According to SevenNet-0 (machine-learned potential), a neutral palladium antisite on the gold site (Pd(Au)) (next to 5 Au and 5 Zr) in tetragonal Zr2PdAu3 (space group P4mm) (24-atom supercell, elemental reference states) has a formation energy of -0.27 eV.
At the PBEsol level, a neutral lithium interstitial (Li(i)) in monoclinic Al6PAs3Sb2 (space group Pm) (24-atom supercell, elemental reference states) shows a formation energy of 0.09 eV.
According to AM05, a neutral cadmium vacancy defect (Vac(Cd)) (site 2 of 3) in trigonal Cd3HgSe3Te (space group P3m1) (32-atom supercell, elemental reference states) (remark: doubtful: it includes the strain energy of another functional's geometry) has a formation energy of 2.90 eV.
At the vdW-DF-C09 level, a neutral lanthanum vacancy defect (Vac(La)) in trigonal LaAuAs (space group P3m1) (27-atom supercell, elemental reference states) (remark: doubtful: it includes the strain energy of another functional's geometry) shows a formation energy of 3.84 eV.
At the PBEsol level, a neutral H interstitial in Y6SnP2S3 (space group P-1) (36-atom cell, from the pure elements) shows a formation energy of 0.27 eV.
At the PBEsol level, a neutral O vacancy (site 1 of 2) in BaSr7Ti8O24 (space group Pm-3m) (40-atom cell, from the pure elements) (remark: doubtful: the cells may be in different spin or electronic states, so their differences needn't come from the stated change) shows a formation energy of 5.33 eV.
At the r2SCAN+D3(BJ)-ATM+SOC level, a neutral As-on-Ag antisite in Ca2Pd3AgAs4 (space group P-4m2) (40-atom cell, from the pure elements) (remark: doubtful: it includes the strain energy of another functional's geometry) shows a formation energy of 0.88 eV.
According to MACE-MPA-0 (machine-learned potential), a neutral mercury antisite on the zinc site (Hg(Zn)) (next to 3 S and 1 Te) in trigonal HgZn3STe3 (space group P3m1) (32-atom supercell, elemental reference states) has a formation energy of 0.60 eV.